- TiPtAl (space group No. 194), neutral point defect V_Pt, 36-atom simulation cell: WC electronic density of states near the Fermi level (within about 0.4 eV) 0.768 states/eV per atom
- Al2BAs3 (space group No. 44), (010) slab, 17.1 Å slab: DFT (LDA) electron affinity χ 4.2 eV
- VPd2Au (space group No. 160), (11-20) slab, 4.1 Å slab: DFT (r2SCAN) nearest-neighbor distance averaged over all atoms 2.541 Å, film thickness (nucleus to nucleus) 2.828 Å, shortest interatomic distance 2.171 Å
- β-Mn-type Mo3Al2C, point defect Na_Mo, site fraction 1/12: MS0 electronic density of states near the Fermi level (within about 0.4 eV) 0.508 states/eV per atom
- Ge6S3SeTe2 (space group No. 6): HSEsol theoretical largest eigenvalue gap in the neighborhood of the Fermi level 0.812 eV, theoretical energy separation between the highest filled and lowest empty states 0.812 eV
- HfNbMnCo (space group No. 216), (110) slab, 8.7 Å slab: DFT (PBEsol) surface energy 2.4 J m⁻²
- CdHg4Zn3Te8 (space group Cmm2), Li substituting for Zn (site 2 of 2), 1 in 6: DFT (r2SCAN) a 9.103 Å, unit cell dimension b 9.061 Å, c-axis lattice parameter 12.71 Å, average of the 4 shortest interatomic distances from the doping site 2.725 Å, volumetric strain based on volume per atom -0.019 %
- Ca2VIr3 (space group No. 194), (10-10) slab, 14.2 Å slab: PET-OMAD-S (machine-learned potential) surface energy 1.5 J m⁻²
- CsVCl6 (space group No. 216), point defect Ge_V, site fraction 1/4: optPBE-vdW substitution energy E_sub 2.9 eV
- 4Hc-TaSe2, point defect Si_Se (site 2 of 4), 12.5% Si doping: r2SCAN+rVV10 electronic density of states near the Fermi level (within about 0.4 eV) 0.581 states/eV per atom
- ZnCuS2 (space group P-4m2): DFT (PBEsol) crystallographic density Dx 4.447 g/cm3, nearest-neighbor distance averaged over all atoms 2.257 Å, average bond length from Zn to its 4 closest atoms 2.300 Å, average bond length from Cu to its 4 closest atoms 2.243 Å
- FrRb3Te2 (space group No. 115), point defect P_Te, site fraction 1/8: DFT (r2SCAN) a 6.115 Å, c-axis lattice parameter 8.675 Å, average of the 8 shortest interatomic distances from the doping site 3.662 Å, volumetric strain based on volume per atom -1.889 %
- Hf2Ni12P7 (space group No. 174), point defect W_Hf (18-fold site), site fraction 1/4: hybrid DFT (HSE06) substitution energy E_sub 3.4 eV
- ZrTiVSe6 (space group No. 8): HSE03 maximum atom-resolved spin moment 1.694 μ_B
- MgLi3 (space group No. 221), point defect Pb_Li, site fraction 1/24: DFT (PBEsol) electronic density of states near the Fermi level (within about 0.4 eV) 0.437 states/eV per atom
- ZrPtSe2Te2 (space group No. 8), 2D form, 1-layer-thick film: HSE06+D3(BJ) theoretical bandgap energy 0.8 eV
- Cs2PtF4Cl2 (space group I4/mmm), (100) surface, 10.4 Å film: HSE12 ionization energy 8.1 eV
- CrIr2Rh (space group I-4m2), (100) surface, 3.8 Å film: DFT (r2SCAN) (remark: doubtful) nearest-neighbor distance averaged over all atoms 2.533 Å, film thickness (nucleus to nucleus) 2.459 Å, shortest interatomic distance 2.466 Å
- HfZr3Se6Te2 (space group No. 156), point defect S_Se (site 2 of 6), site fraction 1/24: r2SCAN+D3(BJ)+SOC electronic density of states near the Fermi level (within about 0.4 eV) 0.166 states/eV per atom
- MnFeAs (space group F-43m), (110) surface, 9.6 Å film: PET-OMat-S (machine-learned potential) surface energy 1.5 J m⁻²
- HgSbTeI (space group No. 8), (010) slab, 10.6 Å slab: DFT (r2SCAN) surface energy 0.3 J m⁻²
- AgBO2 (space group C2/c): DFT (LDA) theoretical lowest direct band-gap energy E_dir 1.657 eV
- infinite-layer SrCuO2 (space group No. 123), point defect Sc_Sr, site fraction 1/8: optB88-vdW electronic density of states near the Fermi level (within about 0.4 eV) 0.178 states/eV per atom
- SnGeSe4 (space group No. 112), (101) slab, 15.1 Å slab: BEEF-vdW ionization energy 5.4 eV